Formula, Theory, Remark, "Ea,fwd (from the adjacent pre-TS minimum) [eV]", Reverse activation barrier from the local minimum immediately after the transition state [eV]
reaction Al(CH3)(Cp)* → Al(Cp)* + CH3* on Ni2Al3(10-11), non-spin-polarized r²SCAN+rVV10//rev-vdW-DF2 in VASP, the same calculation in rev-vdW-DF2 missed its lab check; these minima needn't be the lowest, 0.213, 0.050